HISS run on an In vacancy near the interface of Al2O3 on cation-terminated In0.5Ga0.5As(001), 6.4 Å into the In0.5Ga0.5As from interface 2, the lower cation-terminated (001) face of In0.5Ga0.5As against Al2O3, at a site bonded to 4 As (remark: one site in one model; one charge is only metastable; the same calculation in HSE06 missed its lab check) finished: (-2/-3) charge transition level above the VBM of In0.5Ga0.5As = 0.92 eV
TASK run on an In vacancy near the interface of pseudomorphic In0.5Ga0.5As on InP(001), 6.7 Å into the InP from interface 1, at a site bonded to 4 P (remark: one site in one model; a metastable level in HSE06; the defect moves or rebonds away from this site; not converged with the cell's size; the same calculation in HSE06 missed its lab check) finished: (0/-1) charge transition level above the VBM of In0.5Ga0.5As = 0.76 eV